DFT results

[DFT (r2SCAN)] Mo4Ti3 [I4/mmm, tetragonal]: lattice constant a = 3.141 Å, lattice constant c = 22.66 Å, density = 7.834 g/cm³, mean distance to the nearest neighbour = 2.703 Å, shortest distance from Ti to its first shell of neighbours = 2.726 Å, longest distance from Ti to its first shell of neighbours = 3.452 Å